Calculated properties

## GaAlSbBi (space group P3m1), Zn replacing Ga (Zn_{Ga}), under +0.75% of biaxial strain in the (0001) plane (on the ordered crystal's own axes), 1 in 9
PET-OMat-S (machine-learned potential) results
substitution energy: 0.14 eV

## NiO8ICl (space group R3)
r2SCAN+rVV10 results
lattice constant a: 4.928 Å
lattice constant c: 21.42 Å